With rev-vdW-DF2, we obtain for SiCl3N(CH3)2/IrSi(011), Si-terminated, axes b < a < c (remark: this method missed its lab check on binding energies) a harmonic free energy of adsorption at 10 Pa (200 °C) of 0.41 eV, a harmonic free energy of adsorption at 10 Pa (300 °C) of 0.70 eV and a harmonic free energy of adsorption at 10 Pa (400 °C) of 0.99 eV.

With ωB97X-D3(BJ), we obtain for the transition state of the gas-phase protolysis Ru(EtCp)(dmpd) + HCl → Ru(dmpd)Cl + EtCpH (singlet path; EtCpH: 1-ethylcyclopentadiene, dmpd: 2,4-dimethylpentadienyl) a Ru-C distance (breaking bond) of 2.17 Å, a Ru-C Mayer bond order (breaking bond) of 1.88, a H-Cl distance (breaking bond) of 2.16 Å, a H-Cl Mayer bond order (breaking bond) of 0.16, a Ru-Cl distance (forming bond) of 3.40 Å and a Ru-Cl Mayer bond order (forming bond) of 0.16.

With hybrid DFT (HSE06), we obtain for V_O-H_i in ordered Hf0.5Zr0.5O2 in Pc, no. 7 (polar orthorhombic phase, Hf and Zr in alternate (001) planes, charge -2, spin 1/2, on the O site with 1 Hf and 2 Zr at a mean 2.11 Å, about C1 symmetry, nucleus: Zr with 1 H at 1.99 Å and 6 O at 2.12 to 2.48 Å, with the most spin) (remark: hardly checked against measurements for such a metal; the orbital term is left out, and may be large; the isotropic part lacks core polarization) an axial ⁹¹Zr hyperfine coupling b (A∥ = a + 2b) of -13.5 MHz.

Calculations on an O atom (neighbours Ga at 1.84 Å (which has 3 O), Zn at 1.92 Å (4 O), Zn at 1.95 Å (4 O); 3.33 Å from the defect) at an O vacancy holding one H (charge 0; as H on metal; the missing O was bonded to 2 Ga and 1 Zn; nearest metals Ga at 1.6 Å, Ga at 2.0 Å, Zn at 2.2 Å, Ga at 3.3 Å and Ga at 3.5 Å) in a-GaZnO (Ga:Zn = 1:1) with LAK on r2SCAN geometries (remark: a learned potential made the glass; it may ionize in a larger cell; this form is never the stable one in HSE06) yield a net s spin on the atom (in its PAW sphere) of 0.007 electrons and a net p spin on the atom (in its PAW sphere) of 0.049 electrons.